Computed values

According to optB88-vdW//rev-vdW-DF2, AlCl₂I(a) → AlClI(a) + Cl(a) on the Al-terminated (101̄1) face of Ni₂Al₃ (remark: the same calculation in rev-vdW-DF2 missed its lab check) has a forward activation barrier from the adsorbed reactant of 0.38 eV and a transition-state energy relative to the gas-phase reactant of -2.41 eV.

At the r2SCAN+rVV10 level, an Al atom (in CH4AlO; bonded to O and C, and to 2 O of the surface) of the adsorbed product of the step O-AlMe2* + H2O → O-AlMe(OH)* + CH4 (earlier: AlMe3 monomer binds at O-H and loses Me as CH4) on a-HfO₂ (6.7 OH/nm²) (coverage 0.84 per nm²) (remark: one small patch, and a learned potential made the glass; the product may have lower forms) shows a d(Al–O) of 1.84 Å, a d(Al–C) of 1.94 Å, a shortest Al–O bond length to the surface of 1.79 Å, a length of the longest bond from aluminum to surface oxygen of 1.82 Å and a Δz above the uppermost heavy atom of the adsorbate-free surface of -0.7 Å.

According to PBE0-D3(BJ)//ωB97X-D3(BJ), the product complex of the gas-phase abstraction Rh(EtCp)(CO)2 + O → Rh(cyclo[C(CH2CH2)CHCHCHCH])(CO)2 + OH (triplet) (remark: not checked against measurements) has a H − H(separated reactants) at 298 K of -79.0 kJ/mol.

According to HSE06 hybrid DFT, gallium-site iron next to gallium-site lithium in wurtzite gallium nitride in P6₃mc (charge +1, spin 3, about Cs symmetry, nucleus: Ga with 4 N at 1.93 to 1.95 Å, 5.57 Å from the atom with the most spin, mean of 2 alike) (remark: may be spin-contaminated; the isotropic part lacks core polarization) has a ⁶⁹Ga principal hyperfine coupling constant (smallest in magnitude) of -17.0 MHz, an intermediate-magnitude principal value of the ⁶⁹Ga hyperfine tensor of -17.9 MHz and a principal value of A(⁶⁹Ga) with the greatest magnitude of -18.0 MHz.